Task: estimate the DFT (r2SCAN) result for Na₃AlF₆ in No. 14.
Answer: rms displacement at 298 K (Na, a) 0.119 Å, rms displacement at 298 K (Na, b) 0.111 Å, rms displacement at 298 K (Na, c) 0.130 Å, rms displacement at 298 K (Al, a) 0.084 Å, rms displacement at 298 K (Al, b) 0.080 Å and rms displacement at 298 K (Al, c) 0.085 Å

Q: What does DFT (r2SCAN) give for SrAl₂S₄ in No. 66?
A: The rms displacement at 298 K (Sr, a) is 0.128 Å, the rms displacement at 298 K (Sr, b) is 0.106 Å, the rms displacement at 298 K (Sr, c) is 0.104 Å, the rms displacement at 298 K (Al, a) is 0.079 Å, the rms displacement at 298 K (Al, b) is 0.104 Å and the rms displacement at 298 K (Al, c) is 0.106 Å.

Task: estimate the DFT (r2SCAN) result for MgTiIn₂ in No. 123.
Answer: rms displacement at 298 K (Mg, c) 0.095 Å, rms displacement at 298 K (Mg, perpendicular to c) 0.095 Å, rms displacement at 298 K (Ti, c) 0.085 Å, rms displacement at 298 K (Ti, perpendicular to c) 0.085 Å, rms displacement at 298 K (In, c) 0.085 Å and rms displacement at 298 K (In, perpendicular to c) 0.084 Å

Q: What does DFT (r2SCAN) give for ZrCoSi in No. 62?
A: The rms displacement at 298 K (Si, a) is 0.065 Å, the rms displacement at 298 K (Si, b) is 0.061 Å and the rms displacement at 298 K (Si, c) is 0.073 Å.

Task: estimate the DFT (r2SCAN) result for BaZrSi2O7 in P21/c.
Answer: rms displacement at 298 K (Ba, a) 0.087 Å, rms displacement at 298 K (Ba, b) 0.092 Å, rms displacement at 298 K (Ba, c) 0.087 Å, rms displacement at 298 K (Zr, a) 0.063 Å, rms displacement at 298 K (Zr, b) 0.063 Å and rms displacement at 298 K (Zr, c) 0.064 Å

Task: estimate the DFT (r2SCAN) result for Na₃Sc(BO₃)₂ in No. 14.
Answer: rms displacement at 298 K (B, a) 0.075 Å, rms displacement at 298 K (B, b) 0.079 Å, rms displacement at 298 K (B, c) 0.090 Å, rms displacement at 298 K (O, a) 0.103 Å, rms displacement at 298 K (O, b) 0.104 Å and rms displacement at 298 K (O, c) 0.130 Å

Q: What does DFT (r2SCAN) give for KSCN in No. 57?
A: The rms displacement at 298 K (N, a) is 0.165 Å, the rms displacement at 298 K (N, b) is 0.163 Å, the rms displacement at 298 K (N, c) is 0.207 Å, the rms displacement at 298 K (S, a) is 0.158 Å, the rms displacement at 298 K (S, b) is 0.153 Å and the rms displacement at 298 K (S, c) is 0.197 Å.

Q: What does r2SCAN+rVV10 give for ordered Hg₀.₅Zn₀.₅Se in No. 33?
A: The rms displacement at 298 K (Se, a) is 0.126 Å, the rms displacement at 298 K (Se, b) is 0.123 Å and the rms displacement at 298 K (Se, c) is 0.124 Å.